compound  symmetry  system  observed  functional  result
ZnS (zinc sulfide)  #186  -0.8% biaxial strain in the (0001) plane  unstrained ZnS (cubic, F-43m): band gap = 3.67 eV (298 K)  r2SCAN  computed VBM–CBM gap 2.75 eV
MgZn2O3  P63mc  +2.4% uniaxial strain along [1-100]  -  rigid-ion Morse (force field)  E(ε) − E(0) 1.971 meV per atom; tension-positive uniaxial stress 2.291 GPa
C14 CaMg2  -  -  -  r2SCAN  DOS near E_F (about ±0.4 eV) 0.611 states/eV per atom
thortveitite-type magnesium pyroarsenate  -  -1.5% biaxial strain in the (010) plane  -  PBE  lowest Γ-point phonon frequency excluding acoustic modes (imaginary reported as negative) -105.7 cm⁻¹